Simulation summary

According to rSCAN, MgTaRuAu (space group F-43m) has a density of states within about 0.2 eV of the Fermi level of 0.732 states/eV per atom and a mean Fermi velocity of 3.786 10⁵ m/s.

At the r2SCAN meta-GGA level, NiCu10Al3 (space group P3m1) (at 4 GPa) shows a change in volume of -2.550 %.

At the Stillinger-Weber (force field) level, rhombohedral ZnCdSSe (space group R3m) shows a volume of 23.6 Å³/atom.

At the HSE06+BSE level, monoclinic Pb2SeTe (space group Cm) shows a median energy of the optical transitions of 2.586 eV.

At the DFT (PBEsol) level, tetragonal BiPt8Sc2 (space group P4/mmm) shows a density of states within about 0.4 eV of the Fermi level of 0.444 states/eV per atom.

According to MGGAC, IrAg2Cu2Al5 (space group Cm) has a density of states within about 0.2 eV of the Fermi level of 0.262 states/eV per atom.

At the HSE06+BSE level, pyrophyllite dehydroxylate (Al2Si4O11) shows a binding energy of the lowest direct exciton of 1.288 eV, an energy of the lowest bright exciton of 4.862 eV and a refractive index at 589 nm with excitons of 1.563.

At the DFT-LDA level, orthorhombic GaAlNb2 (space group Fdd2) shows a density of states within about 0.4 eV of the Fermi level of 0.364 states/eV per atom.

According to MACE-MPA-0 (machine-learned potential), Ca2BiTaO6 (space group Fm-3m) has a volume of 15.7 Å³/atom.

According to r²SCAN+D3(BJ), monoclinic In4S4TeSe (space group Cm) has a formation energy of -0.67 eV/atom.

At the HSE06 hybrid DFT level, tetragonal SnMnCd (space group P4/nmm) (remark: not the ground state) shows a formation energy of -0.03 eV/atom.

According to r2SCAN meta-GGA, rhombohedral Sc2SbS (space group R-3m) has a formation energy of -1.58 eV/atom.